| Compound | Space group | System | Theory | Remark | Result |
|---|---|---|---|---|---|
| isolated slab with 6 metal-atom layers built from bulk ferroelectric Pca21 ZrO2 in the (100) orientation | - | polar axis c, with 2 HF taken up on each face per 26 Å² cell | r2SCAN+rVV10 | not checked against measurements | mean bond length of OH bound to 2 cations (at the surface) 2.13 Å; mean Bader charge of OH bound to 2 cations (at the surface) -0.64 e |
| Al3Lu | Pm-3m | randomly distributed Lu vacancies, 5.8 per 100 lattice sites, or 23% of the Lu sites | LDA on PBEsol geometries | - | density of states at the Fermi level 0.30 states/(eV atom) |
| the aqueous oxidation of the Si-Ge bond of Si(OSiH3)2(GeH3)-GeH3 (a cluster model of SiGe under its native oxide) by peracetic acid | - | 3 further explicit waters, etchant at 1 mol/L, multistep oxidation | B3LYP-D4/C-PCM | this method missed its lab check; ωB97M-V's barriers for Ge and SiGe are far above those from measured etch rates | Gibbs energy rise at 25 °C (between the two points that set ωB97M-V's barrier) 73.4 kJ/mol |
| host O atom near the interface of a-SiO2 on a-InGaZnO4 | - | 2.2 Å into the amorphous InGaZnO4 from interface 2, total charge +1, reaction: O-H → H on another O, sought towards the channel's middle | DFT-HSE06 | one path at one site in one model; not checked against measurements | forward barrier 0.69 eV |
| SiO2(101) (α-cristobalite, 4.9 single silanols/nm²) | - | band of the Si-O stretch of OH bonded to Si (mixed with the bend of OH bonded to Si; motion of the slab's own bonds; 4 modes per cell) at the reacting site before the step O-H* + HfCp(NMe2)3 → O-Hf(C5H5)(NMe2)2* + HNMe2, 1.6 nm² cell | DFT-PBEsol | not checked against measurements | infrared intensity (per cell, field normal to the surface) 370 km/mol |
| gas-phase reaction Ti(OEt)4 → TiH(OEt)3 + MeCHO | - | - | CCSD(T)//PBE0-D3(BJ) | not checked against measurements | reaction enthalpy at 298 K 212.1 kJ/mol |
| AlN(0001) with a mixed 3:1 NH2:NH3 termination, one group on every top Al atom | - | butanal adsorbed, 1.00 nm² cell | transition-state theory on HSE06-D3(BJ)//r2SCAN+rVV10 | not checked against measurements; a lower, reacted state exists; the polar slab has an unscreened field | Arrhenius activation energy of molecular desorption (250 °C) 0.36 eV; log10 of the rate constant of molecular desorption in s⁻¹ (150 °C) 12.2; log10 of the rate constant of molecular desorption in s⁻¹ (250 °C) 13.0 |
| SiI3 adsorbed on Si-terminated tetragonal MoSi2(112) precovered with 7.3 Si per nm² | - | 1.24 nm² cell | rev-vdW-DF2 | the surface itself rearranges; the layer rearranges into a lower form than its reference; the search may have missed a lower arrangement of the layer | net Bader charge on the adsorbate -0.27 e; work function change on adsorption 0.13 eV; highest harmonic wavenumber of the adsorbate 372 cm-1 |
| elementary step Mo(OH)* → Mo* + OH* on the Si-terminated Mo3Si(110) slab | - | - | harmonic transition-state theory on RPBE//rev-vdW-DF2 | - | log10 of the forward rate constant in s⁻¹ (200 °C) 3.3; log10 of the forward rate constant in s⁻¹ (300 °C) 4.7; log10 of the forward rate constant in s⁻¹ (400 °C) 5.8; log10 of the backward rate constant in s⁻¹ (300 °C, per site at unit coverages) 10.4 |
| gaseous vinyltrimethylsilane (SiMe3(vinyl)) | - | C atom (bonded to 2 H and C), isolated molecule | RPBE ΔSCF on r2SCAN+rVV10 geometries | - | core-level C 1s binding energy (from the vacuum level, calibrated to one measured line) 290.11 eV; core-level C 1s binding-energy shift (relative to C bonded to 4 H in gaseous CH4) -0.73 eV |
| antipolar orthorhombic (Pbca) ZrO2 doped with 6.25 cat.% Y, charge-compensated by oxygen vacancies on 1.56% of the O sites | - | clamped to the polar phase's (001) plane at +2% biaxial strain, in its own lowest orientation, one quasi-random Zr30Y2O63 cell | DFT-r2SCAN | not checked against measurements | shortest edge of the pseudocubic cell 4.986 Å; middle edge of the pseudocubic cell 5.189 Å; longest edge of the pseudocubic cell 5.401 Å |
| InGaZnO4 quenched into the amorphous state at 270 K ps⁻¹ | - | Zn atom (neighbours O at 1.95, 1.96 and 2.07 Å; nearest metal Ga at 2.96 Å; 2.04 Å from the defect) with the most spin in its sphere at an O vacancy (charge +1; the missing O was bonded to 1 In and 2 Zn; nearest metals Zn at 1.9 Å, Zn at 2.0 Å, In at 2.7 Å, Ga at 3.6 Å and Zn at 3.6 Å) | DFT-r2SCAN | not checked against measurements; a learned potential made the glass; the isotropic part lacks core polarization; this form is never the stable one in HSE06 | isotropic ⁶⁷Zn hyperfine coupling 292 MHz; principal ⁶⁷Zn hyperfine value (smallest in size) 283 MHz; principal ⁶⁷Zn hyperfine value (middle in size) 285 MHz; principal ⁶⁷Zn hyperfine value (largest in size) 308 MHz |